With r²SCAN+rVV10 with HSE06 band edges, we obtain for P63mc InN(11-20) on I-42d AgAlSe2(101) a valence band offset ΔEv (positive if lower in the substrate) of -0.176 eV and a conduction band offset ΔEc (positive if lower in the substrate) of -1.80 eV. Calculations on the cubic Tl2PtCl6(111)/rhombohedral RbLuS2(0001) heterointerface with r²SCAN+rVV10 with HSE06 band edges yield a valence band offset ΔEv (positive if lower in the substrate) of -1.89 eV and a conduction band offset ΔEc (positive if lower in the substrate) of -2.56 eV. With r²SCAN+rVV10 with HSE06 band edges, we obtain for the wolframite-type InNbO4(110)/cubic ZnS(110) heterointerface a valence band offset ΔEv (positive if lower in the substrate) of -1.89 eV and a conduction band offset ΔEc (positive if lower in the substrate) of -0.424 eV. Calculations on the cubic RbF(100)/tetragonal BaHfN2(001) heterointerface with r²SCAN+rVV10 with HSE06 band edges yield a valence band offset ΔEv (positive if lower in the substrate) of -5.64 eV and a conduction band offset ΔEc (positive if lower in the substrate) of -0.0452 eV. Calculations on the hexagonal GaS(0001)/hexagonal ZnO(0001)A heterointerface, lattice match 2 with r²SCAN+rVV10 with HSE06 band edges yield a valence band offset ΔEv (positive if lower in the substrate) of 1.55 eV and a conduction band offset ΔEc (positive if lower in the substrate) of 1.31 eV. Calculations on F-43m YNiBi(100) on P42/mnm SnO2(110), fit 2 with r²SCAN+rVV10 with HSE06 band edges yield a valence band offset ΔEv (positive if lower in the substrate) of 3.37 eV and a conduction band offset ΔEc (positive if lower in the substrate) of 0.737 eV. With r²SCAN+rVV10 with HSE06 band edges, we obtain for I-42d AgAlTe2(110) on P4mm PbTiO3(210) a valence band offset ΔEv (positive if lower in the substrate) of 1.55 eV and a conduction band offset ΔEc (positive if lower in the substrate) of 0.659 eV. With r²SCAN+rVV10 with HSE06 band edges, we obtain for the cubic SrO(100)/rhombohedral KLaO2(10-14) heterointerface, lattice match 2 a valence band offset ΔEv (positive if lower in the substrate) of 0.373 eV and a conduction band offset ΔEc (positive if lower in the substrate) of 0.0178 eV.